DFT results

Compound & Space group & Functional & Result \\
\hline
MgCoGa & Imma & r2SCAN meta-GGA & electrons per atom (filled shells, Co 3d) 7.9; band centre from the Fermi level (filled shells, Co 3d) -2.36 eV; electrons per atom (filled shells, Ga 4s) 1.3; band centre from the Fermi level (filled shells, Ga 4s) -7.39 eV; electrons per atom (filled shells, Ga 4p) 3.0; band centre from the Fermi level (filled shells, Ga 4p) -3.80 eV \\
LiMgAlH6 & P321 & r2SCAN meta-GGA & electrons per atom (filled shells, Al 3p) 2.1; band centre from the valence band top (filled shells, Al 3p) -2.97 eV; electrons per atom (filled shells, H 1s) 1.4; band centre from the valence band top (filled shells, H 1s) -2.12 eV \\
TmFe₆Ga₆ & Immm, #71 & r2SCAN meta-GGA & electrons per atom (filled shells, Tm 5d) 2.4; band centre from the Fermi level (filled shells, Tm 5d) -2.87 eV; electrons per atom (filled shells, Fe 3d) 6.8; band centre from the Fermi level (filled shells, Fe 3d) -2.48 eV; electrons per atom (filled shells, Ga 4s) 1.2; band centre from the Fermi level (filled shells, Ga 4s) -6.68 eV \\
Tl2NiCl5 & P4/mmm & r2SCAN+U+rVV10 & electrons per atom (filled shells, Tl 6s) 2.0; band centre from the valence band top (filled shells, Tl 6s) -2.73 eV; electrons per atom (filled shells, Tl 6p) 0.7; electrons per atom (filled shells, Ni 3d) 8.3; band centre from the valence band top (filled shells, Ni 3d) -3.42 eV; electrons per atom (filled shells, Cl 3p) 5.4 \\
PuTc₄As₂ & Cmmm, #65 & r2SCAN meta-GGA & electrons per atom (filled shells, Pu 6d) 2.4; electrons per atom (filled shells, Pu 5f) 5.4; band centre from the Fermi level (filled shells, Pu 5f) -1.03 eV; electrons per atom (filled shells, Tc 4d) 6.1; band centre from the Fermi level (filled shells, Tc 4d) -2.62 eV; electrons per atom (filled shells, As 4s) 1.4 \\
Pd₈Bi₂Sb & Immm, #71 & r2SCAN meta-GGA & electrons per atom (filled shells, Pd 4d) 9.4; band centre from the Fermi level (filled shells, Pd 4d) -2.89 eV; electrons per atom (filled shells, Bi 6s) 1.7; band centre from the Fermi level (filled shells, Bi 6s) -11.32 eV; electrons per atom (filled shells, Bi 6p) 3.1; band centre from the Fermi level (filled shells, Bi 6p) -3.95 eV \\
Ti₅Sn₃P & P6₃/mcm, #193 & r2SCAN meta-GGA & electrons per atom (filled shells, P 3p) 3.7; band centre from the Fermi level (filled shells, P 3p) -4.48 eV \\
HfZrPdCu & Amm2, #38 & r2SCAN meta-GGA & electrons per atom (filled shells, Cu 3d) 9.6; band centre from the Fermi level (filled shells, Cu 3d) -3.60 eV \\